PBEsol gives Ru3Co (space group Imm2) a lattice constant a of 2.662 Å, a lattice constant b of 8.318 Å, a lattice constant c of 4.545 Å, a density of 11.95 g/cm³ and a mean distance to the nearest neighbour of 2.561 Å. PBEsol gives trigonal AlGa2Sb3 (space group #156) a lattice constant a of 4.332 Å, a lattice constant c of 10.61 Å, a density of 5.120 g/cm³ and a mean distance to the nearest neighbour of 2.649 Å. PBE gives tetragonal NiCo4Zr5 (space group #123) a lattice constant a of 3.193 Å and a lattice constant c of 16.02 Å. PBE+U gives tetragonal Mn3Lu4O12 (space group #139) a lattice constant a of 3.691 Å and a lattice constant c of 32.00 Å. PBEsol predicts that monoclinic Pb7SeTe6 (space group #12) has a lattice constant a of 19.71 Å, a lattice constant b of 4.522 Å, a lattice constant c of 11.07 Å, a density of 8.332 g/cm³, a mean distance to the nearest neighbour of 3.163 Å and a β of the conventional cell of 112.0 °. PBEsol predicts that Ba2TiZrO6 (space group P4/mmm) (at 12 GPa) has a lattice constant a of 4.021 Å, a lattice constant c of 7.976 Å, a density of 6.564 g/cm³, a mean distance to the nearest neighbour of 2.133 Å, a shortest distance from Ba to its first shell of neighbours of 2.781 Å and a longest distance from Ba to its first shell of neighbours of 2.884 Å. PBE predicts that Y5Fe5In (space group Cmcm) has a lattice constant a of 4.306 Å, a lattice constant b of 10.11 Å and a lattice constant c of 20.81 Å. PBE gives tetragonal TiSiN (space group #109) (+1.6% biaxial strain in the (001) plane) a lattice constant a of 4.306 Å, a lattice constant c of 7.534 Å, a density of 4.277 g/cm³, a mean distance to the nearest neighbour of 1.940 Å, a shortest distance from N to its first shell of neighbours of 1.873 Å and a longest distance from N to its first shell of neighbours of 2.162 Å. PBEsol gives orthorhombic ZrHf2O6 (space group #71) a lattice constant a of 3.571 Å, a lattice constant b of 5.050 Å, a lattice constant c of 10.71 Å, a density of 9.353 g/cm³ and a mean distance to the nearest neighbour of 2.184 Å. LDA predicts that Ta4NbC5 (space group R-3m) (+2% biaxial strain in the (0001) plane) has a lattice constant a of 3.192 Å, a lattice constant c of 37.76 Å, a density of 13.11 g/cm³, a mean distance to the nearest neighbour of 2.228 Å, a shortest distance from C to its first shell of neighbours of 2.221 Å and a longest distance from C to its first shell of neighbours of 2.240 Å. PBEsol gives orthorhombic Hf2AlAuO6 (space group #25) (at 5 GPa) a lattice constant a of 3.531 Å, a lattice constant b of 8.920 Å, a lattice constant c of 4.031 Å, a density of 8.855 g/cm³ and a mean distance to the nearest neighbour of 1.971 Å. PBEsol gives ScAl4BN6 (space group P3m1) (at 1.5 GPa) a lattice constant a of 3.085 Å, a lattice constant c of 14.95 Å, a density of 3.338 g/cm³, a mean distance to the nearest neighbour of 1.820 Å, a shortest distance from B to its first shell of neighbours of 1.475 Å and a longest distance from B to its first shell of neighbours of 1.475 Å. PBE predicts that orthorhombic Nb3TaC2N2 (space group #25) (-0.75% biaxial strain in the (100) plane) has a lattice constant a of 3.067 Å, a lattice constant b of 5.415 Å, a lattice constant c of 5.222 Å, a density of 9.796 g/cm³, a mean distance to the nearest neighbour of 2.203 Å and a shortest distance from C to its first shell of neighbours of 2.201 Å. r2SCAN predicts that monoclinic V2ZnMgF10 (space group #5) has a lattice constant a of 8.503 Å, a lattice constant b of 6.109 Å, a lattice constant c of 7.436 Å, a density of 3.664 g/cm³, a mean distance to the nearest neighbour of 1.922 Å and a β of the conventional cell of 116.5 °. PBEsol gives PbSi5 (space group P3m1) (-1.2% uniaxial strain along [0001]) a lattice constant a of 4.000 Å, a lattice constant c of 9.769 Å, a density of 4.264 g/cm³, a mean distance to the nearest neighbour of 2.384 Å, a shortest distance from Si to its first shell of neighbours of 2.324 Å and a longest distance from Si to its first shell of neighbours of 2.630 Å. PBE predicts that hexagonal Y2MgTe4 (space group #187) (+2% biaxial strain in the (0001) plane) has a lattice constant a of 5.326 Å, a lattice constant c of 11.97 Å, a density of 4.024 g/cm³, a mean distance to the nearest neighbour of 2.884 Å, a shortest distance from Mg to its first shell of neighbours of 2.876 Å and a longest distance from Mg to its first shell of neighbours of 3.075 Å. r2SCAN gives W3Mo5N8 (space group P-6m2) (+0.75% uniaxial strain along [0001]) a lattice constant a of 2.842 Å, a lattice constant c of 23.16 Å, a density of 11.72 g/cm³, a mean distance to the nearest neighbour of 2.162 Å, a shortest distance from W to its first shell of neighbours of 2.141 Å and a longest distance from W to its first shell of neighbours of 2.270 Å. rVV10 predicts that β-H2NiO2 has a lattice constant a of 3.178 Å, a lattice constant c of 4.483 Å, a density of 3.926 g/cm³ and a mean distance to the nearest neighbour of 1.201 Å. In the lab, it shows a = 3.108 Å (β, powder, X-ray diffraction) and a density of 3.97 g/cm³ (β). PBEsol predicts that monoclinic Cu7InO4 (space group #10) (at 2 GPa) has a lattice constant a of 4.221 Å, a lattice constant b of 5.677 Å, a lattice constant c of 6.884 Å, a density of 6.405 g/cm³, a mean distance to the nearest neighbour of 1.881 Å and a shortest distance from O to its first shell of neighbours of 1.824 Å. PBEsol gives rhombohedral GaIn4P3Sb2 (space group #160) (-1.5% biaxial strain in the (0001) plane) a lattice constant a of 4.207 Å, a lattice constant c of 53.37 Å, a density of 5.271 g/cm³, a mean distance to the nearest neighbour of 2.565 Å, a shortest distance from Sb to its first shell of neighbours of 2.644 Å and a longest distance from Sb to its first shell of neighbours of 2.808 Å. LDA predicts that an atomically thin sheet of ReMoS4 has a lattice constant a of 3.065 Å, a lattice constant b of 5.427 Å, a mean distance to the nearest neighbour of 2.373 Å and a height between the outermost atoms of 3.294 Å. r2SCAN gives In5AlAs6 (space group Cm) (-1.5% uniaxial strain along [100]) a lattice constant a of 22.06 Å, a lattice constant b of 4.272 Å, a lattice constant c of 7.415 Å, a density of 5.332 g/cm³, a mean distance to the nearest neighbour of 2.570 Å and a shortest distance from In to its first shell of neighbours of 2.610 Å. PBE gives cubic triiron silicide (space group #225) a lattice constant a of 5.600 Å, a density of 7.399 g/cm³, a mean distance to the nearest neighbour of 2.425 Å, a shortest distance from Si to its first shell of neighbours of 2.425 Å and a longest distance from Si to its first shell of neighbours of 2.425 Å. Experimentally, it has a = 5.655 Å (BiF3 type (D03)) and a density of 7.23 g/cm³ (cubic). PBE predicts that rhombohedral AlGa2InO6 (space group #146) has a lattice constant a of 5.143 Å, a lattice constant c of 13.65 Å, a density of 6.009 g/cm³, a mean distance to the nearest neighbour of 1.953 Å, a shortest distance from O to its first shell of neighbours of 1.913 Å and a longest distance from O to its first shell of neighbours of 2.292 Å.